r2SCAN meta-GGA gives Ni3PtAu4 (space group R-3m, No. 166) a density of 16.09 g/cm³, a mean distance to the nearest neighbour of 2.737 Å, a lattice constant a of 5.589 Å, a lattice constant c of 13.27 Å, a mean distance from Pt to its 12 nearest neighbours of 2.766 Å and a mean distance from Ni to its 12 nearest neighbours of 2.766 Å. TASK predicts that Li2ZnPbO4 (space group I-42m, No. 121) has a hole mass (harmonic mean over directions) of 1.133 m_e. PET-MAD-S 1.6 (machine-learned potential) gives In4NAs2Bi (space group P3m1, No. 156) an energy of formation of 0.0 eV/atom. PET-MAD-S 1.6 (machine-learned potential) gives Na2InI3 (space group Immm, No. 71) an energy of formation of -1.3 eV/atom.